oxygen vacancy with 2 adjacent Hf replaced by 2 Al near the interface between amorphous HfO2 and amorphous In2O3, 1.0 Å from interface 1 on the amorphous HfO2 side / r²SCAN (remark: one site in one model; shallow levels aren't counted) / preferred charge state for a Fermi level at the valence band top of amorphous In2O3: 2 e / stable defect charge for the Fermi level at the bottom of the conduction band of amorphous In2O3: 0.00 e